Simulation summary

- Sr3AlBi3 (Cmce): HSE06 theoretical band gap Eg 0.79 eV
- RbCu2MoBr8 (#2): HSE06 theoretical band gap Eg 1.30 eV
- SrAgSnTe3 (#11): HSE06 theoretical band gap Eg 0.00 eV
- KIn(BF4)2 (#147): HSE06 theoretical band gap Eg 5.93 eV
- Pb4Sn2Ta2O13 (#44): HSE06 theoretical band gap Eg 2.47 eV
- Tl2US4 (#55): HSE06 theoretical band gap Eg 1.32 eV
- Fe6NiP4 (#187): r2SCAN theoretical band gap Eg 0.00 eV
- AlPO4 (#82): HSE06 theoretical band gap Eg 7.64 eV; vs experiment: AlPO4 (phase not stated): optical gap 8.1 eV
- ScMgIrCu (#216): r2SCAN theoretical band gap Eg 0.00 eV
- C14H13N2O6V (#2): HSE06 theoretical band gap Eg 2.13 eV
- MgAl2GeO6 (#15): HSE06 theoretical band gap Eg 4.66 eV
- Hf2Ta4C3As3 (#15): r2SCAN theoretical band gap Eg 0.00 eV